Ba2IrO4 (I4/mmm), -0.8% (100) biaxial strain by r2SCAN+SOC => DOS within ~0.2 eV of EF 0.430 states/eV per atom
Sn2P3O10 (Cm) by r²SCAN => mass density 4.170 g/cm^3, average nearest-neighbor distance 1.609 angstrom, unit cell dimension a 5.617 angstrom, cell length b 14.59 angstrom, unit cell dimension c 4.836 angstrom, conventional unit cell angle β 99.73 deg